Calculated properties

LaRu2GeP (I4mm), neutral Ge-on-Ru antisite, 25-atom cell by r2SCAN => density of states within about 0.4 eV of the Fermi energy 0.482 states/eV per atom
TiNbZn4 (F-43m), Zn-site Cu, 1 in 16 by HSE06 (remark: doubtful: the cells may be in different spin or electronic states, so their differences needn't come from the stated change) => density of states within about 0.4 eV of the Fermi energy 0.381 states/eV per atom
La2Pd2In (P4/mbm), Pd-site Pt, 1 in 12 by r2SCAN => density of states within about 0.4 eV of the Fermi energy 0.621 states/eV per atom
TiPdNi4 (F-43m) by LDA => density of states within about 0.4 eV of the Fermi energy 1.151 states/eV per atom
Nb2VAu2 (I4/mmm) by r2SCAN => density of states within about 0.4 eV of the Fermi energy 0.697 states/eV per atom
Mg4AuSn (R-3m), Mg-site Zn (10-fold site), 1 in 16 by PBEsol => density of states within about 0.4 eV of the Fermi energy 0.372 states/eV per atom
SrLaAuGe (F-43m) by HSE06 => density of states within about 0.4 eV of the Fermi energy 0.230 states/eV per atom
ZrPt3Se5Te3 (P3m1), Se-site Br (site 5 of 5), 1 in 15 by rVV10 => density of states within about 0.4 eV of the Fermi energy 0.421 states/eV per atom
spinel Yb2MnS4, neutral vacant Yb site, 28-atom cell by PBEsol (remark: doubtful) => density of states within about 0.4 eV of the Fermi energy 2.153 states/eV per atom, spin polarization P close to the Fermi level 71.53 %, total spin magnetic moment of the cell 10 μB
Cr (Pm-3n), Mg substituting for Cr (12-fold site), 3.12% Mg by PBEsol => density of states within about 0.4 eV of the Fermi energy 0.902 states/eV per atom
ScZr2Zn3 (P4/mmm), neutral Zr vacancy, 24-atom cell by HISS => density of states within about 0.4 eV of the Fermi energy 0.541 states/eV per atom
Cu6SbAsSe8 (Amm2) by mBEEF => density of states within about 0.4 eV of the Fermi energy 0.511 states/eV per atom
Hf4VC5 (R-3m), neutral vacant Hf site (site 1 of 2), 30-atom cell by rev-vdW-DF2 => density of states within about 0.4 eV of the Fermi energy 0.414 states/eV per atom
shandite-type Pd3Pb2Se2, neutral interstitial Pb, 28-atom cell by r2SCAN+rVV10 => density of states within about 0.4 eV of the Fermi energy 0.268 states/eV per atom
NpB2C (R-3m), neutral B-on-C antisite, 24-atom cell by r2SCAN => density of states within about 0.4 eV of the Fermi energy 0.487 states/eV per atom, spin polarization P close to the Fermi level 51.53 %, total spin magnetic moment of the cell 18.57 μB, maximum atom-resolved spin moment 3.246 μB
BaSrCa2Pt (P4/mmm), neutral Ca-on-Ba antisite, 30-atom cell by HSE06 => density of states within about 0.4 eV of the Fermi energy 0.629 states/eV per atom